{"formula": "YAG (YAG)", "sg": "Ia-3d", "case": "Cd on the Y site (Cd_{Y})", "xc": "r2SCAN with HSE06 band edges + a polaron self-interaction correction", "remark": "such peaks were too low in GaN; this method missed its lab check on levels", "photoluminescence peak energy for radiative recombination of a conduction-band electron with the defect in charge state 0 [eV]": 3.77}
{"formula": "Ni adatom on Ru(10-10)", "xc": "RPBE", "remark": "the same calculation in r2SCAN+rVV10 missed its lab check on metal adatoms; the program warned about an electronic state; the slab's magnetism may be an artefact", "E_ad, free-atom reference (negative for exothermic adsorption) [eV]": -4.001}
{"formula": "amorphous ternary oxide containing indium and gallium in a mole ratio of 1 to 5", "case": "O atom (bonded to 3 Ga; 2.77 Å from the defect) at an O vacancy holding two H (charge +2; as one H on metal and a hydroxyl; the missing O was bonded to 1 In and 2 Ga; nearest metals Ga at 1.8 Å, Ga at 1.9 Å, In at 2.5 Å, Ga at 3.2 Å and Ga at 3.6 Å)", "xc": "LAK on r2SCAN geometries", "remark": "such values missed their lab check; a learned potential made the glass", "electric quadrupole coupling constant C_Q of the O-17 nucleus [MHz]": 5.25}
{"formula": "β-Ga2O3 (C2/m) with substitutional Re_Ga at a concentration of 3.2×10²¹ cm⁻³ (8.33% of Ga sites)", "case": "ordered neutral dopants, site coordinated by 6 O, undoped-host r2SCAN lattice, site symmetry Cs", "xc": "r2SCAN", "remark": "not checked against measurements", "interatomic distance from Re averaged over its first nearest neighbors (1NN) [angstrom]": 2.066, "shortest distance from Re to an atom in its first coordination shell [angstrom]": 2.015, "largest distance from Re to a nearest neighbor [angstrom]": 2.114, "displacement of the Re atom from its ideal lattice site [angstrom]": 0.04, "total magnetization per dopant atom [Bohr magnetons]": 2.21, "average nearest-neighbor distance of the replaced atom in the undoped crystal [angstrom]": 1.998}